A surface Mo atom (bonded to 10 Mo, and to F of the adsorbate; 0.1 Å above the adsorbate-free surface's top heavy atom; one of 3 alike) beside intact adsorbed HfF4 on adsorbate-free Mo(110) (adsorbate coverage of 0.89 per nm²) was studied in r2SCAN on r2SCAN+rVV10 geometries, where its Bader charge of Mo (ground state) equals 0.24 e, its Bader charge of Mo (with the core hole, counting its charge) equals -0.19 e and its range of the initial-state Mo 3d5/2 shifts over the like atoms (highest less lowest) equals 0.18 eV.